Computed values

Cs₂VF₄(001) surface in I4/mmm, No. 139, 14.6 Å slab
functional: r2SCAN meta-GGA
remark: not the ground state
largest local spin magnetic moment μ_spin: 2.409 Bohr magnetons

Cs₂CuMnCl₆ in I4/mmm, No. 139
functional: HSE06 hybrid DFT
remark: doubtful
largest local spin magnetic moment μ_spin: 4.477 Bohr magnetons

cubic K₂ReBr₆
functional: DFT-LDA
remark: not the ground state
largest local spin magnetic moment μ_spin: 2.045 Bohr magnetons

CrSCl in Pmmn, No. 59
functional: rVV10
largest local spin magnetic moment μ_spin: 2.811 Bohr magnetons

Ni₄ZnO₅(001) surface in Immm, No. 71, 21.9 Å slab
functional: r2SCAN meta-GGA
remark: not the ground state
largest local spin magnetic moment μ_spin: 1.702 Bohr magnetons

NaGdSe₂ in R3̄m, No. 166
functional: PBEsol+SOC
largest local spin magnetic moment μ_spin: 6.731 Bohr magnetons
magnitude of the largest atomic orbital magnetic moment: 0.044 Bohr magnetons

Ruddlesden-Popper Ba₂ZrO₄, C substitutional on O (next to 2 Zr), 1 in every 20 substituted
functional: DD-r²SCANH
remark: doubtful: differences from other cells or methods may come from unequal k-meshes, smearings or other settings
largest local spin magnetic moment μ_spin: 1.208 Bohr magnetons

Sr₂CN₂ClBr in Cm, No. 8, S substitutional on Cl, 1 in every 6 substituted
functional: DFT (PBEsol)
remark: doubtful: two programs disagree under PBEsol
largest local spin magnetic moment μ_spin: 0.628 Bohr magnetons

Ti₃VO₈(010) surface in Immm, No. 71, 9.7 Å slab
functional: r2SCAN meta-GGA
largest local spin magnetic moment μ_spin: 0.823 Bohr magnetons

InCrGaF6 in C2
functional: r2SCAN meta-GGA
largest local spin magnetic moment μ_spin: 3.320 Bohr magnetons

spinel ZnCr₂Se₄
functional: r2SCAN meta-GGA
largest local spin magnetic moment μ_spin: 3.097 Bohr magnetons
experiment: ordered moment 3 μB (for Cr, 4.2 K)

hexagonal Gd2O2S in P-3m1, (10-11) surface, 5.9 Å film
functional: HISS
largest local spin magnetic moment μ_spin: 6.922 Bohr magnetons

LiMnZrS₄ in Imma, No. 74
functional: r2SCAN meta-GGA
largest local spin magnetic moment μ_spin: 3.880 Bohr magnetons

BaCoTe₂O₈(100) surface in C2/m, No. 12, 8.5 Å slab
functional: PBEsol+SOC
largest local spin magnetic moment μ_spin: 1.880 Bohr magnetons
magnitude of the largest atomic orbital magnetic moment: 0.029 Bohr magnetons

TaNb₂VN₄(112̄0) surface in P6̄m2, No. 187, 7.2 Å slab
functional: DFT (PBEsol)
remark: doubtful
largest local spin magnetic moment μ_spin: 0.725 Bohr magnetons

FeAsTe(110) surface in P2₁/c, No. 14, 8.2 Å slab
functional: r2SCAN meta-GGA
largest local spin magnetic moment μ_spin: 3.020 Bohr magnetons

AgNi₂GaF₈ in Cmmm, No. 65
functional: DFT (PBEsol)
largest local spin magnetic moment μ_spin: 1.642 Bohr magnetons

Hf₂Zr₃CrN₆ in P3̄m1, No. 164
functional: HSE06 hybrid DFT
largest local spin magnetic moment μ_spin: 2.193 Bohr magnetons

YBr₃, neutral Br vacancy defect in a sheet, calculated in a cell of 32 atoms
functional: r2SCAN meta-GGA
remark: doubtful: the cell's symmetry or starting geometry may have kept it from a lower structure
largest local spin magnetic moment μ_spin: 0.139 Bohr magnetons

Ba₂NiF₆ in P3̄m1, No. 164
functional: DFT-LDA
largest local spin magnetic moment μ_spin: 1.640 Bohr magnetons
experiment: Ba2NiF6 (tetragonal, I4/mmm): ordered moment 1.9 μB (for Ni, 4.2 K)

HfVO₄, (001) thin film, ~10 Å thick ({110} of the parent tetragonal lattice)
functional: HSE06 hybrid DFT
largest local spin magnetic moment μ_spin: 0.893 Bohr magnetons

KCr₃O₈ in P1̄, No. 2
functional: optB88-vdW
largest local spin magnetic moment μ_spin: 2.492 Bohr magnetons

RbMgMnCl₆(100) surface in C2, No. 5, 13.0 Å slab
functional: HSE06 hybrid DFT
largest local spin magnetic moment μ_spin: 3.851 Bohr magnetons

LuFeO₃ orthoferrite(100) surface, 11.0 Å slab
functional: r2SCAN meta-GGA
largest local spin magnetic moment μ_spin: 4.054 Bohr magnetons